Calculated properties

formula  symmetry  system  functional  remark  result
tetragonal Mg3HfZr12  P4/mmm  neutral Zr monovacancy (site 4 of 5), supercell size: 32 atoms, reference: pure elements  hybrid DFT (HSE06)  doubtful: it includes the strain energy of another functional's geometry  E_form 2.5 eV
Sc6PdSi2  P31m  neutral Pd-on-Sc antisite (4-fold site), 27-atom cell, from the pure elements  N12  doubtful: it includes the strain energy of another functional's geometry  E_form -0.8 eV
rhombohedral La2Ir3Ga  R-3m  neutral antisite Ga on the Ir sublattice, supercell size: 24 atoms, reference: pure elements  hybrid DFT (HSE06)  doubtful: it includes the strain energy of another functional's geometry  E_form 0.7 eV
orthorhombic Fe2NiPt4In  Fmmm  -  DFT (r2SCAN)  -  average DOS within approximately ±0.4 eV of the Fermi level 0.573 states/eV per atom; electron spin polarization in an energy window around E_F -49.75 %; largest single-site spin moment (m_max) 3.394 μB; mixing energy relative to Fe3Pt4In and Ni3Pt4In in the Pmmm structure -35.06 meV atom⁻¹